Calculated properties

| Crystal | Symmetry | System | Theory | Remark | Result |
|---|---|---|---|---|---|
| Tl2ZnSnSe4 | I-42m | (100) surface, 4.0 Å film | r²SCAN | - | surface energy σ 0.24 J m⁻² |
| YAgS2(001) surface | P-421m | 4.1 Å thick layer | r²SCAN | - | surface energy σ 0.43 J m⁻² |
| Zr5Zn2Sn | Fmmm | neutral Zr vacancy (11-fold site), 32-atom cell | HSE06 | - | electronic density of states near the Fermi level (within about 0.4 eV) 0.940 states/eV per atom |
| CoPd4Ni4 | I4/mmm | - | PET-OMat-S (machine-learned potential) | - | bulk modulus 172 GPa |
| Mg2YAg | F-43m | neutral C(i), supercell of 32 atoms | HSE12s | - | electronic density of states near the Fermi level (within about 0.4 eV) 0.444 states/eV per atom |
| Nb4Mn4Ni4AlGa3 | P-43m | - | PET-OMat-S (machine-learned potential) | - | atomic volume 13.5 Å³ per atom |
| K2PbZrSe4 | P2/m | Cl(Se) (6-fold site), substituted fraction x = 1/16 | SevenNet-l3i5 (machine-learned potential) | - | ΔE_sub -0.74 eV |
| 1T-zirconium ditelluride | P-3m1 | Y(Zr), substituted fraction x = 1/9 | OFR2 | doubtful: it includes the strain energy of another functional's geometry | ΔE_sub -0.62 eV |
| La2MnZnN | P4/mmm | neutral V(Zn), supercell of 30 atoms | r2SCAN+rVV10 | - | electronic density of states near the Fermi level (within about 0.4 eV) 0.607 states/eV per atom; total spin moment ms of the cell 0.000 μ_B; maximum site-projected spin moment 3.134 μ_B |
| PdZn5 | Amm2 | - | HSE06 | doubtful: it includes the strain energy of another functional's geometry | ΔEf -0.26 eV/atom |
| FeCoAl2 | Fm-3m | - | r²SCAN | - | electronic density of states near the Fermi level (within about 0.2 eV) 0.677 states/eV per atom; ⟨vF⟩ 3.612 10⁵ m/s |
| Al2S3 | C2/m | (100) surface, 14.9 Å film | HSE06 | - | CBM depth below vacuum 4.14 eV |